First-principles data

r2SCAN run on Y4Zr3O12 (space group P1) finished: magnetization M = 0.0 Bohr magnetons per atom
r2SCAN run on Ba2ZnSb2 (space group #72) finished: magnetization M = 0.0 Bohr magnetons per atom
r2SCAN run on MnCoPtAl (space group R-3m) finished: magnetization M = 1.3 Bohr magnetons per atom
LDA run on IrSBr5 (space group #2) finished: magnetization M = 0.0 Bohr magnetons per atom